First-principles data

Task: estimate the r²SCAN with semicore states result for an O atom (bonded to 3 In and 1 Ga at 1.83 to 2.34 Å) in amorphous InGaZnO4 (cooled at 3 K/ps) (defect-free, quenched sample 3) (remark: such values missed their lab check; a learned potential made the glass).
Answer: ¹⁷O C_Q -2.65 MHz